Zr5PtSb3 (P63/mcm) / DFT (r2SCAN) / zirconium 4d occupation number per atom: 3.2 / zirconium 4d band centre (filled states only, Fermi level at zero): -2.15 eV / platinum 5d occupation number per atom: 8.9 / platinum 5d band centre (filled states only, Fermi level at zero): -3.90 eV / antimony 5s occupation number per atom: 1.5 / antimony 5s band centre (filled states only, Fermi level at zero): -10.25 eV
Y12ZrIn3 (P4/mmm, No. 123) / DFT (r2SCAN) / yttrium 4d occupation number per atom: 2.1 / yttrium 4d band centre (filled states only, Fermi level at zero): -1.11 eV / zirconium 4d occupation number per atom: 3.0 / zirconium 4d band centre (filled states only, Fermi level at zero): -0.80 eV / indium 5s occupation number per atom: 1.2 / indium 5s band centre (filled states only, Fermi level at zero): -5.63 eV
lead bromapatite (Pb5(PO4)3Br) / DFT (r2SCAN) / lead 6s occupation number per atom: 1.9 / occupied Pb 6s band center relative to the valence band maximum: -5.24 eV / lead 6p occupation number per atom: 0.9 / occupied Pb 6p band center relative to the valence band maximum: -3.50 eV / phosphorus 3p occupation number per atom: 1.0 / occupied P 3p band center relative to the valence band maximum: -5.09 eV
C8H10O3 (P2_1, No. 4) / r2SCAN+rVV10 / carbon 2p occupation number per atom: 2.7 / occupied C 2p band center relative to the valence band maximum: -4.96 eV / hydrogen 1s occupation number per atom: 0.6 / occupied H 1s band center relative to the valence band maximum: -5.54 eV / oxygen 2p occupation number per atom: 4.7 / occupied O 2p band center relative to the valence band maximum: -3.81 eV
MnInAlTe4 (I-4, No. 82) / r2SCAN+rVV10 / tellurium 5s occupation number per atom: 1.7 / occupied Te 5s band center relative to the valence band maximum: -10.75 eV / tellurium 5p occupation number per atom: 4.5 / occupied Te 5p band center relative to the valence band maximum: -2.13 eV
Sc3Cu3Zn8 (Immm, No. 71) / DFT (r2SCAN) / scandium 3d occupation number per atom: 2.2 / scandium 3d band centre (filled states only, Fermi level at zero): -1.75 eV / copper 3d occupation number per atom: 9.8 / copper 3d band centre (filled states only, Fermi level at zero): -3.21 eV / zinc 3d occupation number per atom: 10 / zinc 3d band centre (filled states only, Fermi level at zero): -7.54 eV
Au8GaGe2 (P2/m) / DFT (r2SCAN) / germanium 4s occupation number per atom: 1.7 / germanium 4s band centre (filled states only, Fermi level at zero): -8.50 eV / germanium 4p occupation number per atom: 2.8 / germanium 4p band centre (filled states only, Fermi level at zero): -4.06 eV
Rb3Ag2RhCl9 (P-3m1, No. 164) / r2SCAN+rVV10 / chlorine 3p occupation number per atom: 5.5 / chlorine 3p band centre (filled states only, Fermi level at zero): -2.59 eV
hcp yttrium (P6_3/mmc, No. 194) / DFT (r2SCAN) / yttrium 4d occupation number per atom: 2.0 / yttrium 4d band centre (filled states only, Fermi level at zero): -0.98 eV
Y2MgRhO6 (R3, No. 146) / DFT (r2SCAN) / yttrium 4d occupation number per atom: 1.2 / occupied Y 4d band center relative to the valence band maximum: -3.74 eV / rhodium 4d occupation number per atom: 6.9 / occupied Rh 4d band center relative to the valence band maximum: -3.40 eV / oxygen 2p occupation number per atom: 5.0 / occupied O 2p band center relative to the valence band maximum: -3.25 eV
Na2Pb3UTe6 (C2/m, No. 12) / r2SCAN+rVV10 / tellurium 5s occupation number per atom: 1.7 / occupied Te 5s band center relative to the valence band maximum: -10.65 eV / tellurium 5p occupation number per atom: 4.5 / occupied Te 5p band center relative to the valence band maximum: -2.03 eV
RbMnVO4 (P6_3, No. 173) / r2SCAN+U / oxygen 2p occupation number per atom: 5.0 / occupied O 2p band center relative to the valence band maximum: -3.25 eV
Mg5AuGa4 (P4/mmm, No. 123) / DFT (r2SCAN) / gold 5d occupation number per atom: 9.8 / gold 5d band centre (filled states only, Fermi level at zero): -5.20 eV / gallium 4s occupation number per atom: 1.6 / gallium 4s band centre (filled states only, Fermi level at zero): -5.98 eV / gallium 4p occupation number per atom: 2.8 / gallium 4p band centre (filled states only, Fermi level at zero): -3.08 eV
Zr3Rh2AuZn3 (P-62m, No. 189) / DFT (r2SCAN) / zirconium 4d occupation number per atom: 3.2 / zirconium 4d band centre (filled states only, Fermi level at zero): -2.29 eV / rhodium 4d occupation number per atom: 8.4 / rhodium 4d band centre (filled states only, Fermi level at zero): -2.95 eV / gold 5d occupation number per atom: 9.7 / gold 5d band centre (filled states only, Fermi level at zero): -5.33 eV
La6InGe2S14 (P3) / DFT (r2SCAN) / lanthanum 5d occupation number per atom: 1.7 / lanthanum 4f occupation number per atom: 0.2 / lanthanum 4f band centre (filled states only, Fermi level at zero): -3.50 eV / indium 5s occupation number per atom: 0.9 / indium 5s band centre (filled states only, Fermi level at zero): -8.12 eV / indium 5p occupation number per atom: 1.4
La2YPd2 (P4/mbm, No. 127) / DFT (r2SCAN) / palladium 4d occupation number per atom: 9.2 / palladium 4d band centre (filled states only, Fermi level at zero): -3.43 eV